Simulation summary

Fe8Co [I4/mmm] by r2SCAN -> density of states at the Fermi energy 0.71 per eV per atom
Ti4Ni15Ga [P4/mmm, tetragonal] by r2SCAN -> density of states at the Fermi energy 0.27 per eV per atom